{"formula": "Al3GaO6", "sg": "R3, #146", "case": "neutral Ga vacancy (V_Ga), 40-atom simulation cell, with respect to the elemental phases", "xc": "MACE-MPA-0 (machine-learned potential)", "formation energy E_f [eV]": 8.76}
{"formula": "Hf4ZrCN4", "sg": "Cm", "case": "neutral N vacancy (site 3 of 4), 30-atom cell, from the pure elements", "xc": "PET-OMat-S (machine-learned potential)", "formation energy E_f [eV]": 3.39}
{"formula": "Al6TiW", "sg": "P4/mmm, #123", "case": "neutral Ti vacancy (V_Ti), 32-atom simulation cell, with respect to the elemental phases", "xc": "DFT (PBE)", "formation energy E_f [eV]": 2.70}
{"formula": "AlLaO3", "sg": "I4/mcm, #140", "case": "neutral La antisite on the Al site (La_Al), 40-atom simulation cell, with respect to the elemental phases", "xc": "DFT (PBE)", "formation energy E_f [eV]": 4.91}